Computed values

1. Si at a subsurface interstitial site of Ir(111), Si areal density 1.7 nm⁻², energetically preferred site between 2.15 and 4.3 Å deep: rev-vdW-DF2 (remark: metastable, as a structure with a displaced host atom lies over 1 eV lower) Si height above the topmost atoms of the clean surface -3.13 Å, distance from the silicon atom to its nearest iridium neighbor 2.23 Å, AIM atomic charge q_Si 2.05 e
2. silicon incorporated substitutionally at one lattice site 4.0 Å into ferromagnetic nickel from its (111) surface: rev-vdW-DF2 Si height above the topmost atoms of the clean surface -4.00 Å, off-center displacement of Si 0.01 Å, distance from the silicon atom to its nearest nickel neighbor 2.46 Å, AIM atomic charge q_Si 0.47 e, change in the slab's magnetic moment -2.6 μB, maximal displacement magnitude among host atoms 0.02 Å
3. Si substituting for one Mo atom at a depth of 3.0 Å in Mo(100): rev-vdW-DF2 Si height above the topmost atoms of the clean surface -3.09 Å, off-center displacement of Si 0.06 Å, distance from the silicon atom to its nearest molybdenum neighbor 2.69 Å, AIM atomic charge q_Si -0.37 e, maximal displacement magnitude among host atoms 0.20 Å
4. Ni/Si-terminated NiSi(010) with one Ni atom 3.3 Å below the surface replaced by Si, lattice parameters b < a < c: rev-vdW-DF2 Si height above the topmost atoms of the clean surface -3.25 Å, off-center displacement of Si 0.08 Å, interatomic distance between Si and the closest other Si 2.42 Å, distance from the silicon atom to its nearest nickel neighbor 2.55 Å, AIM atomic charge q_Si 0.10 e, maximal displacement magnitude among host atoms 0.23 Å
5. Si in place of one Pd atom 4.5 Å below the Pd(111) surface: rev-vdW-DF2 Si height above the topmost atoms of the clean surface -4.49 Å, off-center displacement of Si 0.02 Å, distance from the silicon atom to its nearest palladium neighbor 2.65 Å, AIM atomic charge q_Si 0.70 e, maximal displacement magnitude among host atoms 0.09 Å
6. γ-TiAl(110) slab with one Si-for-Al substitution 2.7 Å from its Al-terminated surface, indices in the basis of the four-atom cell's lattice vectors: rev-vdW-DF2 Si height above the topmost atoms of the clean surface -2.74 Å, off-center displacement of Si 0.01 Å, distance from the silicon atom to its nearest aluminum neighbor 2.71 Å, distance from the silicon atom to its nearest titanium neighbor 2.79 Å, AIM atomic charge q_Si -1.61 e, maximal displacement magnitude among host atoms 0.07 Å
7. Si in place of one Mo atom 3.1 Å below the Si-terminated tetragonal MoSi2(112) surface: rev-vdW-DF2 Si height above the topmost atoms of the clean surface -3.51 Å, off-center displacement of Si 0.45 Å, interatomic distance between Si and the closest other Si 2.37 Å, distance from the silicon atom to its nearest molybdenum neighbor 2.82 Å, AIM atomic charge q_Si -0.20 e, maximal displacement magnitude among host atoms 0.67 Å